First-principles data

[r2SCAN] RbTi10O2N9 [R-3m]: formation energy per atom = -2.05 eV/atom
[r2SCAN] ZnGa6ON6 [P63]: formation energy per atom = -0.77 eV/atom
[r2SCAN] Ir2ZnAl [Fm-3m]: formation energy per atom = -0.68 eV/atom
[PBEsol] Ba2Zr6N9 [P-31m]: formation energy per atom = -1.60 eV/atom
[r2SCAN] Ca3Sc8ThO16 [P21], NSP calculation: formation energy per atom = -3.63 eV/atom
[HSE06] KBaWN3 [Cmce]: formation energy per atom = -0.77 eV/atom
[r2SCAN] LiFePt2 [P4/mmm]: formation energy per atom = -0.44 eV/atom
[r2SCAN] Y15AgTi15MoO56 [R-3m]: formation energy per atom = -3.51 eV/atom
[PBEsol] ScRhZrRuTe2 [R3m]: formation energy per atom = -0.88 eV/atom
[r2SCAN+rVV10] Mg8Hg7RhSe8S8 [R3m]: formation energy per atom = -0.84 eV/atom
[r2SCAN] Mg2Ti3Nb4N9 [Fm-3m]: formation energy per atom = -1.44 eV/atom
[r2SCAN] Co2MoAl [Fm-3m]: formation energy per atom = -0.23 eV/atom